PET-OMat-S (machine-learned potential) run on ZrNb2Pt (P42/mmc) (remark: without LO-TO splitting) finished: top zone-centre optical mode = 267 cm⁻¹
PBEsol run on BaAl2Se2Te2 (Cccm), +2% uniaxial deformation along [100] (remark: without LO-TO splitting) finished: top zone-centre optical mode = 386 cm⁻¹